Computed values

orthorhombic Rb₂SnAs₂ (space group Ibam, orthorhombic) by r2SCAN+rVV10 → me* 0.24 m0
monoclinic MgP₂ (space group P2₁/c, monoclinic) by r²SCAN → me* 0.43 m0